First-principles data

formula & system & method & remark & potential energy relative to the slab at rest and the projectile at infinity [eV] \\
\hline
non-crystalline SiO$_{2}$ with F, in reconstructed form & one impact of a neutral 25 eV Kr atom, 0° incidence (along the normal), aimed 0.1 Å from the top Si atom, passing an F 0.8 Å above the top at 0.89 Å and an Si 0.4 Å below the top at 0.10 Å, slab temperature 0 K, at the time the force on the projectile peaks & RPBE on r²SCAN geometries & not checked against measurements; one trajectory, not a mean; a learned potential made the glass & 11.40 \\